First-principles data

hcp Mg (P63/mmc), (0001) surface, 7.7 Å film
functional: DFT-LDA
remark: doubtful: the k-mesh, or the interpolation on it, may be too coarse
average DOS within approximately ±0.2 eV of the Fermi level: 0.431 states/eV per atom

ZrNiGe₂ (#31)
functional: RPBE
average DOS within approximately ±0.2 eV of the Fermi level: 0.449 states/eV per atom

cupric oxide (#131)
functional: DFT-LDA
average DOS within approximately ±0.2 eV of the Fermi level: 0.559 states/eV per atom
average Fermi velocity: 2.981 10⁵ m/s

Fe₂PtNi (#12), (0 1 0) face, film thickness 8.0 Å
functional: GGA-PBE
average DOS within approximately ±0.2 eV of the Fermi level: 0.964 states/eV per atom
electron spin polarization in an energy window around EF: -68.17 %
max. atomic spin moment ms: 3.017 Bohr magnetons

C49 TiSi2 (Cmcm), (001) surface, 8.9 Å film
functional: GGA-PBEsol
average DOS within approximately ±0.2 eV of the Fermi level: 0.363 states/eV per atom

W3Mo2 (Fmmm), (010) surface, 6.7 Å film
functional: DFT-LDA
average DOS within approximately ±0.2 eV of the Fermi level: 0.965 states/eV per atom

tantalum phosphide (#187), (11-20) face, film thickness 6.6 Å
functional: GGA-PBEsol
remark: doubtful
average DOS within approximately ±0.2 eV of the Fermi level: 0.528 states/eV per atom

HfZrSe₂Te₂ (#10), 2D sheet, 2 ML
functional: r2SCAN meta-GGA
average DOS within approximately ±0.2 eV of the Fermi level: 0.091 states/eV per atom

chromium tetraboride (#71), (1 1 0) face, film thickness 4.9 Å
functional: GGA-PBEsol
average DOS within approximately ±0.2 eV of the Fermi level: 0.505 states/eV per atom

4H-silver (#194)
functional: DFT-LDA
average DOS within approximately ±0.2 eV of the Fermi level: 0.273 states/eV per atom
average Fermi velocity: 13.58 10⁵ m/s

TiAl4, (100) film, about 11 Å thick ({210} on the underlying cubic axes)
functional: GGA-PBEsol
average DOS within approximately ±0.2 eV of the Fermi level: 0.556 states/eV per atom

hcp La (P63/mmc)
functional: GGA-PBE
average DOS within approximately ±0.2 eV of the Fermi level: 2.037 states/eV per atom
average Fermi velocity: 3.254 10⁵ m/s